Calculated properties

When CoPd in R-3m, #166 (+0.75% biaxial strain in the (10-10) plane) is calculated with EAM (force field), the ΔE vs. the undeformed cell is 1.237 meV per atom and the ⟨σ∥⟩ (tension positive) is 2.003 GPa. When NiV2 in Fm-3m is calculated with MACE-MPA-0 (machine-learned potential), the ΔEf is 0.4 eV/atom. We ran PBE on LiPS3 in C2/m, #12 (-1% uniaxial strain along [010]) and found that its longest P–neighbour distance in the first coordination sphere is 2.155 angstrom and its mean transverse strain ε_trans is 0.287 %. We ran r²SCAN on In3Ga2Al3P8 in Cm, #8 (+1.5% biaxial strain in the (001) plane) and found that its longest Al–neighbour distance in the first coordination sphere is 2.439 angstrom and its out-of-plane strain ε⊥ for the (001) orientation is -0.854 %. We ran PET-OMAD-S (machine-learned potential) on AlTaO4 (aluminum orthotantalate) in Cmmm, #65 (+1.8% shear strain between [100] and [001]) and found that its ΔE vs. the undeformed cell is 1.215 meV per atom and its shear stress component is 2.072 GPa. When rhombohedral dibismuth triselenide in R-3m, #166 (+3% biaxial strain in the (0001) plane, other dimensions held) is calculated with GFN1-xTB (tight binding), the softest optical mode frequency at q = 0 (negative if unstable) is 19.37 cm^-1. When Ba2RuTaO6 in P4/mmm, #123 is calculated with PBE, the density of electronic states g(E) within roughly 0.2 eV on either side of the Fermi level is 0.277 states/eV per atom, the spin polarisation of the electronic states near the Fermi level is -38.44 % and the maximum site-projected spin moment is 0.828 Bohr magnetons. When ZrTiS2Se2 in P3m1, #156 is calculated with PBE+D3(BJ)-ATM, the atomic volume is 21 Å3/atom.